InGaZnO4 in the amorphous state, O atom (bonded to 2 In and 2 Zn; 2.77 Å from the defect) at interstitial H (charge -1; as H on metal; nearest metals In at 1.8 Å, In at 2.0 Å, Ga at 2.7 Å, Zn at 2.7 Å and Zn at 3.0 Å); LAK on r2SCAN geometries (remark: such values missed their lab check; a learned potential made the glass; usually not the lowest form at this charge; includes a lasting rearrangement of the glass; the sign means little, as η is near 1); ¹⁷O quadrupole coupling constant (C_Q) -3.29 MHz